First-principles data

Q: What does PBEsol give for Ti on the Hf site (Ti_Hf) in HfMn4In intermetallic (space group #216) (substitution level 1/4)?
A: The DOS near EF (about ±0.4 eV) is 1.280 states/eV per atom, the spin polarization around the Fermi energy is 22.09 %, the net μ_spin per cell is 6.431 Bohr magnetons and the largest local spin magnetic moment μ_spin is 0.777 Bohr magnetons.

Q: What does r2SCAN+D4 give for a neutral Ag-on-In antisite (9-fold site) in Ag9In4 (space group P-43m) (52-atom cell)?
A: The DOS near EF (about ±0.4 eV) is 0.200 states/eV per atom.

Task: estimate the r2SCAN result for the (11-20) surface of Ag2Cu7 intermetallic (space group #162) (film 6.8 angstroms in thickness).
Answer: mean NN distance 2.476 Å, distance between the top and bottom atomic planes of the slab 5.538 Å and shortest interatomic distance 2.414 Å

Q: What does vdW-DF3-opt2 give for Hf on the La site (Hf_La) in LaRuFeP2 (lanthanum ruthenium iron phosphide) (space group #119) (substitution level 1/5)?
A: The substitution energy is 1.96 eV.

Q: What does r2SCAN give for a neutral H interstitial in La2CoNiN (space group P4/mmm) (30-atom cell, from the pure elements) (remark: doubtful: the cells may differ in a second way, such as a distortion that only some of them made, so their differences needn't come from the stated change)?
A: The defect formation energy is -0.55 eV.

Q: What does HSE06 give for ScAuIn5 intermetallic (space group #123)?
A: The DOS near EF (about ±0.4 eV) is 0.372 states/eV per atom.

Q: What does PBEsol give for P substituting for Se (site 3 of 3) in In6GaTe4Se3 (space group Cm) (1 in 9)?
A: The a-axis lattice constant is 7.304 Å, the cell length b is 4.206 Å, the lattice parameter c is 24.08 Å, the mean distance between the dopant and its 6 nearest neighbours is 2.690 Å and the change in average atomic volume is -1.075 %.

Q: What does PBEsol give for Co on the Ni site (Co_Ni) in CrPt2Ni intermetallic (space group #119) (substitution level 1/8)?
A: The a-axis lattice constant is 3.713 Å, the lattice parameter c is 7.656 Å, the mean distance between the dopant and its 12 nearest neighbours is 2.648 Å and the change in average atomic volume is -0.024 %.

Q: What does HSE06+D3(BJ) give for a 2D slab of Sb2Te5 (space group #12) (3 monolayers) (remark: doubtful: the result may have an error that comes from the set-up or the analysis)?
A: The ionization energy is 5.15 eV.

Task: estimate the PET-OMat-S (machine-learned potential) result for a neutral Ge-on-Nb antisite defect (Ge_Nb) in NbPtGe (niobium platinum germanide) (space group #187) (36-atom cell, chemical potentials of the pure elements).
Answer: defect formation energy 1.12 eV

Task: estimate the LDA result for MgLu2TiO6 (magnesium lutetium titanium oxide) (space group #14).
Answer: calculated maximum gap around the Fermi energy 3.248 eV and calculated energy separation between the highest filled and lowest empty states 3.248 eV

Q: What does r2SCAN give for N substituting for C (site 4 of 4) in Hf5Ta2C7 (space group C2/m) (1 in 21) (remark: doubtful)?
A: The substitution energy is -1.83 eV.

Q: What does HSE06 give for the (100) surface of Co5Pt4 (space group I4/mmm) (7.8 Å film) (remark: doubtful: it includes the strain energy of another functional's geometry)?
A: The surface formation energy is 1.70 J/m².

Q: What does HSE06 give for Ca2LaInSe4 (calcium lanthanum indium selenide) (space group #10)?
A: The mean atomic volume is 28.6 A^3/atom.

Task: estimate the HSE06 result for MgZrRuRh intermetallic (space group #99).
Answer: DOS near EF (about ±0.4 eV) 0.334 states/eV per atom

Task: estimate the PBEsol result for Al substituting for Sn in Pt2SnSi2 (space group P63/mmc) (1 in 8).
Answer: substitution energy -0.62 eV

Task: estimate the GAM result for the (11-20) surface of MgCd2ZnS4 (magnesium cadmium zinc sulfide) (space group #160) (film 10.0 angstroms in thickness) (remark: doubtful: it includes the strain energy of another functional's geometry).
Answer: surface formation energy 0.40 J/m²

Task: estimate the MS-PBEl result for Sn2CdPbTeSe3 (space group #47).
Answer: DOS near EF (about ±0.4 eV) 0.099 states/eV per atom and mixing enthalpy with respect to Pmmm PbCdSn2Se4 and Pmmm PbCdSn2Te4 10.74 meV atom⁻¹

Q: What does LDA give for Ba2TeSeS2 (space group #6) (remark: doubtful: it includes the strain energy of another functional's geometry)?
A: The mixing enthalpy with respect to Cmcm BaSeS and Cmcm BaTeS is 2.910 meV atom⁻¹.

Q: What does PBEsol give for ScCu4ZnAl2 intermetallic (space group #123)?
A: The DOS near EF (about ±0.4 eV) is 0.384 states/eV per atom.

Task: estimate the r2SCAN result for Al2Ga3PSb4(11-20) (space group #160) (film 6.4 angstroms in thickness).
Answer: surface formation energy 0.61 J/m²

Task: estimate the HISS result for La3IrAu intermetallic (space group #63).
Answer: DOS near EF (about ±0.4 eV) 0.701 states/eV per atom

Task: estimate the HSE06 result for ScHfNi intermetallic (space group #62).
Answer: DOS near EF (about ±0.4 eV) 0.456 states/eV per atom

Task: estimate the PET-OMAD-S+D3(BJ) (machine-learned potential) result for Ge2PtS2Te2 (space group #12) (remark: doubtful: it relaxed to a cell whose proportions differ from the given one's by over 8%).
Answer: lowest zone-center optical phonon frequency (negative if imaginary) 43.83 cm-1